DFT results

BaMg2PtAu in I4mm / DFT-PBEsol / theoretical band-gap energy 0.00 eV
MoBr6 in R-3, at 4 GPa / r2SCAN+rVV10 / relative change in volume ΔV/V<sub>0</sub> -12.59 %
Sc<sub>2</sub>RuPt intermetallic in P4/mmm / AM05 / softest optical mode frequency at q = 0 (negative if unstable) 127.1 cm-1
K<sub>2</sub>ZrH<sub>6</sub> (potassium zirconium hydride) in P-62m / DFT-PBEsol / softest optical mode frequency at q = 0 (negative if unstable) 82.96 cm-1 / mean electronic dielectric constant ε<sub>∞</sub> 3.933 / zero-frequency electronic refractive index (directional average) 1.983 / refractive index difference n<sub>e</sub> − n<sub>o</sub> 0.216